Computed values

Mn5Ga2B2 [Cmce] by PBEsol+DMFT at 600 K with a fixed double counting => magnetic-ion PDOS normalized to the total DOS at the poorer DMFT gap edge (0 when the gap is absent or determined by a wide band) 0.00 %, site-averaged persistent magnetic moment μ_Mn in DMFT 1.70 Bohr magnetons